Computed values

Calculations on the oxidation of the Si-C bond in Si(OSiH₃)(OH)₂-CH₃ (a low-k organosilicate cluster model) by HO₂⁻ in aqueous solution (3 further explicit waters, etchant at 1 mol/L, multistep oxidation) with PBE0-D3(BJ)/SMD//B3LYP-D4 (remark: this method missed its lab check; the change with temperature is unreliable) yield a log10 of the per-bond transition state theory rate in s⁻¹ at 80 °C in 1 M etchant of -4.7.